Computed values

1. chromium cobalt iridium carbide Cr<sub>4</sub>Co<sub>3</sub>IrC<sub>2</sub> in Cm: PBEsol DOS near E<sub>F</sub> (about ±0.4 eV) 1.118 states/eV per atom, spin polarisation near the Fermi level -5.97 %
2. barium gallium silicide BaGa<sub>2</sub>Si<sub>2</sub> in Cmcm: r²SCAN length of lattice vector a 4.281 Å, b-axis length 10.74 Å, unit cell dimension c 9.972 Å
3. intermetallic Ca<sub>3</sub>La<sub>2</sub> in R-3m: HSE06 theoretical VBM–CBM gap 0.00 eV
4. PVS<sub>4</sub> in P-1: HSE06+D3(BJ) DOS near E<sub>F</sub> (about ±0.4 eV) 0.018 states/eV per atom, largest local magnetic moment (spin contribution) 1.595 Bohr magnetons
5. RhCu2Al4 in Cmmm, neutral Al vacancy (12-fold site), 42-atom cell: r2SCAN+D3(BJ)-ATM DOS near E<sub>F</sub> (about ±0.4 eV) 0.247 states/eV per atom
6. intermetallic HfNb<sub>2</sub>Sn (010) in P2<sub>1</sub>/m, 7.2 Å thin film: HSE06 theoretical VBM–CBM gap 0.00 eV
7. zirconium titanium sulfide Zr<sub>2</sub>TiS<sub>6</sub> in P-3m1, neutral titanium monovacancy, 36-atom host supercell: rVV10 (remark: doubtful: the moment doesn't fit the electron count, so bands are partly filled on this k-mesh) theoretical E<sub>LUMO</sub> − E<sub>HOMO</sub> 0.000 eV
8. Ta2Cr2MoFe in C2/m: SevenNet-0 (machine-learned potential) modulus of rigidity (Hill average) 48.76 GPa, Young's modulus (Voigt–Reuss–Hill average) 135.8 GPa, highest Γ-point phonon frequency of the simulation cell 292.8 cm⁻¹, formation energy referenced to the R-3m phases of Ta<sub>2</sub>Cr<sub>3</sub>Fe and Ta<sub>2</sub>Mo<sub>3</sub>Fe 13.49 meV/atom, ν (Hill average) 0.393, longitudinal sound speed in the polycrystalline material 4.832 km/s
9. intermetallic CoAgAl<sub>2</sub> in I-4m2, manganese on the cobalt site, sublattice concentration 1/9: SOGGA DOS near E<sub>F</sub> (about ±0.4 eV) 0.480 states/eV per atom, spin polarisation near the Fermi level -12.84 %, total spin moment per cell 2.675 Bohr magnetons, largest local magnetic moment (spin contribution) 2.579 Bohr magnetons
10. cadmium zinc sulfide Cd<sub>2</sub>ZnS<sub>3</sub> in P6<sub>3</sub>mc, (10-10)-oriented surface, 3.5 Å thin film: PET-MAD-S 1.6 (machine-learned potential) surface energy γ 0.33 J/m²
11. strontium calcium manganese selenide SrCaMnSe<sub>3</sub> in Cmcm, chlorine on the selenium site (6-fold site), sublattice concentration 1/18: r2SCAN+rVV10 (remark: not the ground state; doubtful: it includes the strain energy of another functional's geometry) energy of substitution 0.76 eV
12. ScHfIrRh in F-43m, neutral Ir-on-Hf antisite, 32-atom cell: r²SCAN DOS near E<sub>F</sub> (about ±0.4 eV) 0.558 states/eV per atom
13. sodium lithium lead antimonide Na<sub>2</sub>Li<sub>2</sub>PbSb<sub>2</sub>, (10-11)-oriented slab, ~8 Å thick, indexed on the ordered crystal's axes, outermost Li replaced by Cu: HSEsol ionization potential 4.12 eV
14. VOF2 in Pnn2, S substituting for O, 1 in 8: r2SCAN+D3(BJ)-ATM total spin moment per cell 8 Bohr magnetons, largest local magnetic moment (spin contribution) 1.157 Bohr magnetons
15. K<sub>2</sub>SiAs<sub>2</sub> in Ibam, neutral silicon monovacancy, 30-atom host supercell: HSE06 theoretical largest spacing between adjacent energy levels near the Fermi level 0.989 eV, theoretical E<sub>LUMO</sub> − E<sub>HOMO</sub> 0.989 eV
16. ordered Hg<sub>0.5</sub>Zn<sub>0.5</sub>S in Pmc2<sub>1</sub>: HSE06 theoretical VBM–CBM gap 1.61 eV
17. ordered Cd<sub>0.5</sub>Zn<sub>0.5</sub>Sn<sub>3</sub>O<sub>4</sub> in Pm, neutral tin monovacancy (site 2 of 6), supercell size: 32 atoms, reference: pure elements: LDA (remark: doubtful: it includes the strain energy of another functional's geometry) formation energy 1.85 eV
18. Cs<sub>2</sub>TcBr<sub>4</sub>I<sub>2</sub> (100) in I4/mmm, 3.9 Å thin film: HISS theoretical VBM–CBM gap 0.00 eV
19. intermetallic Ta<sub>3</sub>RhCo<sub>8</sub> in P2/m, vanadium on the tantalum site (next to 12 Co), sublattice concentration 1/6: HISS DOS near E<sub>F</sub> (about ±0.4 eV) 0.329 states/eV per atom
20. Cs<sub>2</sub>GeI<sub>4</sub> (100) in I4/mmm, 5.8 Å thin film: r²SCAN ionization potential 5.00 eV
21. Sn<sub>4</sub>AsSeS<sub>2</sub> in P2/m: r²SCAN length of lattice vector a 7.117 Å, b-axis length 4.133 Å, unit cell dimension c 7.168 Å
22. Y2GaSnGe in Cm: HSEsol volume per atom 22.8 Å3/atom
23. intermetallic Zr<sub>2</sub>AgAl<sub>2</sub> (100) in P4/mbm, 13.2 Å thin film: SevenNet-l3i5 (machine-learned potential) surface energy γ 1.36 J/m²
24. KRuOCl<sub>4</sub> in C2/m: HSE06+D3(BJ) total magnetic moment per atom 0.14 μ_B/atom
25. RuRhNi2Al4 in P4/mmm, Cu substituting for Ru, 1 in 4: r²SCAN length of lattice vector a 4.127 Å, unit cell dimension c 5.884 Å, ⟨d<sub>NN</sub>⟩ (dopant site, 8-fold coordination) 2.519 Å, change in average atomic volume -0.139 %
26. ordered NiZr<sub>0.625</sub>Ti<sub>0.375</sub> in I4/mmm: SevenNet-l3i5 (machine-learned potential) formation energy from the elements -0.35 eV per atom
27. intermetallic Ag<sub>3</sub>CuAl<sub>2</sub> (110) in P4mm, 4.3 Å thin film: PBEsol (remark: doubtful) DOS near E<sub>F</sub> (about ±0.2 eV) 0.425 states/eV per atom
28. MgZnHfO4 in Imma: HSE06 theoretical largest spacing between adjacent energy levels near the Fermi level 5.068 eV, theoretical E<sub>LUMO</sub> − E<sub>HOMO</sub> 5.068 eV
29. intermetallic YSc<sub>2</sub>Cu, (110)-oriented slab, ~8 Å thick, indexed on the ordered crystal's axes, outermost Sc replaced by Hf: PBEsol DOS near E<sub>F</sub> (about ±0.2 eV) 1.351 states/eV per atom, spin polarisation near the Fermi level -4.06 %, largest local magnetic moment (spin contribution) 0.127 Bohr magnetons
30. cubic CuCr<sub>2</sub>O<sub>4</sub>, neutral oxygen self-interstitial, supercell size: 28 atoms, reference: pure elements: PBEsol formation energy 1.96 eV
31. intermetallic ZrAu<sub>2</sub> (100) in I4/mmm, 3.5 Å thin film: r²SCAN DOS near E<sub>F</sub> (about ±0.2 eV) 0.936 states/eV per atom
32. manganese titanium selenide Mn<sub>2</sub>TiSe<sub>4</sub> in Cm: r²SCAN volume per atom 21.4 Å3/atom